According to r2SCAN+rVV10, C₁₈H₂₀Ag₂N₄O₆S₂ (No. 2) has a calculated band gap Eg of 2.51 eV. According to DFT-r2SCAN, Rb₂TlSbO₄ (No. 82) has a DOS effective mass md* of the conduction band of 5.0 m_e, a conduction-band effective DOS at room temperature of 2.8e+20 cm⁻³, an energy of the next conduction band above the lowest one of 0.59 eV, an effective mass of holes of 4.3 m_e, a mh* (DOS) of 3.5 m_e and a hole effective density of states (Nv) at room temperature of 1.7e+20 cm⁻³. At the r2SCAN+U level, Na₂Cu₂TeO₆ (No. 12) shows a number of electrons in occupied 2p states per O atom of 5.1 and a barycentre of the filled part of the O 2p band referenced to the valence band edge Ev of -2.72 eV. According to DFT-r2SCAN, AgAlP₂O₇ (No. 14) has a mean Bader atomic volume of silver of 18.4 Å^3, a mean Bader atomic volume of aluminum of 3.2 Å^3, a mean Bader atomic volume of phosphorus of 2.7 Å^3 and a mean Bader atomic volume of oxygen of 13.6 Å^3.